PBE gives Va_Ti[0] in hafnium titanate (P2_1/m) (24-atom supercell, referenced to the pure elements) (remark: doubtful: it includes the strain energy of another functional's geometry) a formation enthalpy of 14.0 eV.

PBE gives Va_O[0] (next to 2 Nb) in NbTiPb2O6 (P4/mmm) (30-atom supercell, referenced to the pure elements) (remark: doubtful: it includes the strain energy of another functional's geometry) a formation enthalpy of 5.2 eV.